First-principles data

We ran r2SCAN meta-GGA on orthorhombic Ba3Sr2In3 (Immm) and found that its magnetic moment per atom is 0.00 Bohr magnetons per atom.